Simulation summary

Calculations on ScAuAl [No. 186] with PET-OMat-S (machine-learned potential) yield an arithmetic mean of the Voigt and Reuss shear moduli of 45.37 GPa, a Young's modulus (Voigt–Reuss–Hill average) of 116.9 GPa, an elastic stiffness coefficient c11 of 205.7 GPa, an elastic stiffness coefficient c12 of 82.10 GPa, an elastic stiffness coefficient c13 of 65.14 GPa and an elastic stiffness coefficient c33 of 85.92 GPa.
With GFN1-xTB (tight binding), we obtain for InB3P4 [No. 121] an arithmetic mean of the Voigt and Reuss shear moduli of 62.48 GPa, a Young's modulus (Voigt–Reuss–Hill average) of 159.8 GPa, an elastic stiffness coefficient c11 of 184.7 GPa, an elastic stiffness coefficient c12 of 87.71 GPa, an elastic stiffness coefficient c13 of 86.60 GPa and an elastic stiffness coefficient c33 of 190.4 GPa.
In experiments on W (Im-3m), the shear modulus is 160 GPa (isotropic-solid value), the Young's modulus is 407 GPa (wire), the C11 is 501 GPa (bcc), the C12 is 198 GPa (cubic, single crystal, 293 K) and the C44 is 160.7 GPa (single crystal, 298 K). With PET-OMAD-S (machine-learned potential), we obtain for W [Im-3m] an arithmetic mean of the Voigt and Reuss shear moduli of 118.9 GPa, a Young's modulus (Voigt–Reuss–Hill average) of 314.4 GPa, an elastic stiffness coefficient c11 of 439.1 GPa, an elastic stiffness coefficient c12 of 222.5 GPa, an elastic stiffness coefficient c44 of 126.6 GPa and a maximum phonon frequency at Γ (simulation cell) of 173.7 cm⁻¹.
In experiments on CdSe (P63mc) at ambient pressure, the shear modulus is 15.3 GPa, the Young's modulus is 50 GPa and the C13 is 39.3 GPa (single crystal, 298 K). In experiments on CdSe (hexagonal, P63mc) at ambient pressure, the C11 is 74.1 GPa (single crystal, 298 K). In experiments on CdSe (wurtzite, P63mc) at ambient pressure, the C12 is 46.1 GPa and the C33 is 84.5 GPa. Calculations on wurtzite cadmium selenide (at 1 GPa) with PET-OMAD-S (machine-learned potential) yield an arithmetic mean of the Voigt and Reuss shear moduli of 13.39 GPa, a Young's modulus (Voigt–Reuss–Hill average) of 37.20 GPa, an elastic stiffness coefficient c11 of 73.89 GPa, an elastic stiffness coefficient c12 of 49.90 GPa, an elastic stiffness coefficient c13 of 42.29 GPa and an elastic stiffness coefficient c33 of 86.79 GPa.